Computed values

monoclinic C9 Ru2 Ta16 [C2/m, no. 12] (closely spaced impurity pair) was studied in DFT-HSE06 (remark: doubtful: it includes the strain energy of another functional's geometry), where its E_int of the pair (< 0 for attraction) equals 0.234 eV.